First-principles data

1. F8Na5Tl in #82: DFT-r2SCAN ab-plane effective electron mass 0.78 m0, effective mass of electrons along the crystallographic c axis 0.93 m0